First-principles data

Within PBE+D3, La2PI2 (space group P-3m1, #164) is found to have a mean density of states in a window of roughly ±0.2 eV centred on EF of 0.357 states/eV per atom.

The (111) surface of EuF2 (space group Fm-3m) (6.6 Å film) was studied in DFT-PBEsol, where its max. atomic spin moment ms equals 6.658 μB.